ωB97M-V//ωB97X-D3(BJ) predicts that the gas-phase dissociation ZrCp(NMe2)3⁺ → ZrCp(NMe2)2 + NMe2⁺ (remark: not checked against measurements; a ground state's spin is unsure; the ion is taken intact, though it has a lower isomer) has an energy change on dissociation at 0 K of 5.69 eV.

ωB97X-D3(BJ) predicts that gaseous MoCl6⁻ (doublet, anion of: molybdenum hexachloride) has a ZPE correction of 0.197 eV, a lowest harmonic frequency of 63 cm⁻¹ and a highest harmonic frequency ω$_{max}$ of 386 cm⁻¹.

r²SCAN+rVV10 predicts that a shorted capacitor of polar (Pca21) Hf0.5Zr0.5O2 (001) between Si-ended CoSi2(001) electrodes (16 cation planes thick, ordered alloy, fluorite-type CoSi2 strained to fit the film, abrupt single-domain model, polarization counted from cubic fluorite) (remark: not checked against measurements; the electrode is strained by up to 5.1%) has an out-of-plane polarization ratio P$_{mid}$-film/P$_{bulk}$ of 100 %.

r²SCAN gives an O atom (bonded to 1 In, 1 Ga and 1 Zn at 1.86 to 2.15 Å) in amorphous phase of In-Ga-Zn-O with 1:2:1 cation stoichiometry (defect-free, quenched sample 1) (remark: such values missed their lab check; a learned potential made the glass) an oxygen-17 quadrupolar coupling C_Q of 5.76 MHz and a η$_Q$ of 0.05.

harmonic transition-state theory on rev-vdW-DF2 gives the reaction ScBr3* → ScBr2* + Br* on Al/Sc-terminated Al3Sc(111) (remark: this method missed its lab check on barriers) a log10 k$_{fwd}$ (s⁻¹) at 200 °C of 4.1, a log10 k$_{fwd}$ (s⁻¹) at 300 °C of 5.6, a log10 k$_{fwd}$ (s⁻¹) at 400 °C of 6.6, a log10 of the reverse reaction rate per site in s⁻¹ at unit coverages and 300 °C of 11.1 and a log₁₀ of the surface reaction probability per collision from the gas phase at 300 °C of 0.0.

r²SCAN with spin–orbit coupling gives Cu2ScAl (space group Fm-3m) (remark: not checked against measurements) a ρλ at constant λ of 12.4 ×10⁻¹⁶ Ω m².

r²SCAN+rVV10 gives a free-standing rutile (P42/mnm) SnO$_2$(101) slab with 6 cation layers (with 1 HF taken up on each face per 27 Å² cell) (remark: not checked against measurements) an expansion (+) or contraction (−) of the 1–2 cation layer spacing relative to bulk (numbering starts at the outermost layer, both faces averaged) of -0.9 %, an expansion (+) or contraction (−) of the 2–3 cation layer spacing relative to bulk (numbering starts at the outermost layer, both faces averaged) of 0.2 % and an expansion (+) or contraction (−) of the 3–4 cation layer spacing relative to bulk (numbering starts at the outermost layer, both faces averaged) of -0.2 %.

RPBE predicts that Al4 cluster adsorbed on clean ZrN(100) (unreacted with the surface) (remark: the same calculation in r2SCAN+rVV10 missed its lab check) has an energy of the heaped or upright form less the flat-lying form of 0.76 eV.